Simulation summary

| Compound | Method | Shortest distance across [Å] | Interface dipole [eV] |
|---|---|---|---|
| Cr2AlC(0001) (P63/mmc) deposited on La2O3(0001) (P-3m1) | r²SCAN+rVV10 | 2.03 | 2.26 |
| Ti3SiC2(0001) (P63/mmc) deposited on GdVO4(110) (I41/amd) | r²SCAN+rVV10 | 2.07 | 0.02 |
| LiPd(10-10) (P-6m2) deposited on Ho2O3(110) (Ia-3) | r²SCAN+rVV10 | 1.78 | 1.43 |
| Ni3N(0001) (P6322) deposited on KMgF3(100) (Pm-3m) | r²SCAN+rVV10 | 2.14 | 1.30 |
| P63/mmc Tc(10-11) on Pnma GdScO3(110) | r²SCAN+rVV10 | 2.07 | 2.70 |
| Hf2Si(001) (I4/mcm) deposited on SiC2N4(100) (Pn-3m) | r²SCAN+rVV10 | 2.10 | -1.50 |
| Nb3B4(001) (Immm) deposited on NaErS2(0001) (R-3m) | r²SCAN+rVV10 | 2.56 | 3.28 |
| C(0001) (P63/mmc) deposited on BaNiO3(10-10) (P63/mmc) | r²SCAN+rVV10 | 3.10 | 0.27 |
| LaBi(100) (Fm-3m) deposited on GeTe(100) (Fm-3m) | r²SCAN+rVV10 | 2.88 | -0.57 |
| PtTe(0001) (R-3m) deposited on Cu2O(111) (Pn-3m) | r²SCAN+rVV10 | 2.51 | -0.08 |
| Ta6S(001) (C2/c) deposited on Ca2SiO4(100) (Pnma) | r²SCAN+rVV10 | 2.08 | 2.96 |
| Ti5Si3(10-11) (P63/mcm) deposited on Si3N4(10-10) (P31c) | r²SCAN+rVV10 | 1.94 | -0.61 |
| In(110) (I4/mmm) deposited on BN(110) (F-43m) | r²SCAN+rVV10 | 2.40 | -0.61 |
| Mo(100) (Im-3m) deposited on SrCeN2(10-14) (R-3m) | r²SCAN+rVV10 | 1.96 | 2.05 |
| Fd-3m YRh2(110) on P-4m2 HgCdTe2(112) [zincblende (110)] | r²SCAN+rVV10 | 2.62 | -0.34 |
| Fd-3m YNi2(111) on Ibam SiSe2(010) | r²SCAN+rVV10 | 2.29 | -1.09 |
| NbN(100) (Fm-3m) deposited on SiC(100) (F-43m) | r²SCAN+rVV10 | 2.11 | -3.72 |
| Pm-3m NiAl(110) on P63/mmc InGaO3(11-20) | r²SCAN+rVV10 | 1.79 | 1.08 |
| Pmmn Cu3Al(100) on R-3m CsICl2(11-20) | r²SCAN+rVV10 | 2.23 | 0.08 |
| ScPd3(110) (Pm-3m) deposited on ZrOS(110) (P213) | r²SCAN+rVV10 | 2.36 | -0.01 |
| SrAg5(0001) (P6/mmm) deposited on Ag2ZnSnS4(103) (I-42m) | r²SCAN+rVV10 | 2.47 | -1.35 |
| Fe4N(110) (Pm-3m) deposited on Cu3NbSe4(110) (P-43m) | r²SCAN+rVV10 | 2.43 | -1.47 |
| R-3m PtCoO2(0001) on Cmce FeSi2(201) | r²SCAN+rVV10 | 2.25 | 0.47 |
| ZrGe2(010) (Cmcm) deposited on GaN(110) (F-43m) | r²SCAN+rVV10 | 2.17 | -0.87 |